DFT results

Compound & System & Method & Remark & Result \\
\hline
Co3 cluster adsorbed on clean ZrN(100) & most stable horizontal arrangement & r2SCAN+rVV10 & its magnetic state differs between methods & minimum Co–Co distance within the cluster 2.37 Å; d$_{min}$(N_surf) 1.89 Å; overall charge state of the cluster from Bader charge analysis -0.67 e; cluster net spin magnetic moment from Hirshfeld analysis 5.4 μB; energy to detach the cluster from the support with its shape held frozen (positive if bound) 6.57 eV \\
5-atom Co cluster on bare Ta-terminated θ-TaN(0001) & lowest-energy 3D or upright configuration & PBEsol & the program warned about an electronic state; its magnetic state differs between methods & minimum Co–Co distance within the cluster 2.20 Å; d$_{min}$(Ta_surf) 2.38 Å; overall charge state of the cluster from Bader charge analysis -1.82 e; cluster net spin magnetic moment from Hirshfeld analysis 4.0 μB; energy to detach the cluster from the support with its shape held frozen (positive if bound) 14.11 eV \\